First-principles data

Formula  System  Theory  Remark  O 1s chemical shift in binding energy, referenced to the average of all O sites in the defect-free film [eV]
low-density amorphous InGaZnO₄ (4.75 g/cm³)  O atom (neighbours Ga at 1.82 Å (which has 4 O), Zn at 1.98 Å (4 O), In at 2.04 Å (5 O); 2.95 Å from the defect) at interstitial H (charge -1; as H on metal; nearest metals In at 1.8 Å, Ga at 2.8 Å, In at 3.1 Å, In at 3.1 Å and Zn at 3.2 Å)  HSE06 ΔSCF on r2SCAN geometries  not checked against measurements; a learned potential made the glass; usually not the lowest form at this charge; without the cell's charged background, about 0.2 eV higher per unit of positive charge  -0.75